r2SCAN run on tetragonal ordered Zn0.2Hg0.8Se0.4Te0.6 (I-4m2, no. 119), (001) in-plane biaxial strain of +1%, no out-of-plane cell relaxation finished: energy relative to the unstrained cell = 1.796 meV/atom, mean in-plane stress, positive in tension = 0.924 GPa
MACE-MPA-0 (machine-learned potential) run on orthorhombic Ba4O8RuTi (Cmmm, no. 65), -1% [010] uniaxial strain finished: energy relative to the unstrained cell = 0.672 meV/atom, uniaxial stress, positive in tension = -1.361 GPa
r2SCAN run on rhombohedral CsHgN3O6 (R3, no. 146), -4.5% (0001) biaxial strain finished: energy relative to the unstrained cell = 10.36 meV/atom, mean in-plane stress, positive in tension = -2.269 GPa
MACE-MPA-0 (machine-learned potential) run on tetragonal Ga5Mn2 (P4/mbm, no. 127), +1.2% (110) biaxial strain finished: energy relative to the unstrained cell = 2.415 meV/atom, mean in-plane stress, positive in tension = 2.078 GPa
r2SCAN run on Cr6IrRh (Pm-3), -1% biaxial strain in the (001) plane (remark: doubtful) finished: energy relative to the unstrained cell = 4.080 meV/atom
r2SCAN run on orthorhombic IrPSi (Pmn2_1, no. 31), (010) in-plane biaxial strain of +1.5%, no out-of-plane cell relaxation finished: energy relative to the unstrained cell = 9.288 meV/atom, mean in-plane stress, positive in tension = 6.360 GPa
HSE06 run on orthorhombic calcium orthostannate (Pbam, no. 55), (100) in-plane biaxial strain of +3%, no out-of-plane cell relaxation (remark: doubtful: two programs disagree under PBEsol) finished: energy relative to the unstrained cell = 20.81 meV/atom
PET-OMAD-S (machine-learned potential) run on rhombohedral CdPb3SnTe5 (R3m, no. 160), +1.6% (0001) biaxial strain finished: energy relative to the unstrained cell = 2.396 meV/atom, mean in-plane stress, positive in tension = 0.760 GPa
SevenNet-l3i5 (machine-learned potential) run on monoclinic Ca2O8V3 (C2/m, no. 12), (001) in-plane biaxial strain of +1.5%, no out-of-plane cell relaxation finished: energy relative to the unstrained cell = 4.045 meV/atom, mean in-plane stress, positive in tension = 3.343 GPa
PET-MAD-S 1.6 (machine-learned potential) run on trigonal GaInO6W (P-31c, no. 163), -1.5% [0001] uniaxial strain finished: energy relative to the unstrained cell = 1.190 meV/atom, uniaxial stress, positive in tension = -2.257 GPa
PBEsol run on rhombohedral CdPbSTe (R3m, no. 160), (0001) in-plane biaxial strain of +3%, no out-of-plane cell relaxation finished: energy relative to the unstrained cell = 18.02 meV/atom, mean in-plane stress, positive in tension = 3.502 GPa
PET-OMAD-S (machine-learned potential) run on tetragonal Bi3Li4SbSr4 (I4mm, no. 107), +0.75% [100] uniaxial strain finished: energy relative to the unstrained cell = 0.295 meV/atom, uniaxial stress, positive in tension = 0.436 GPa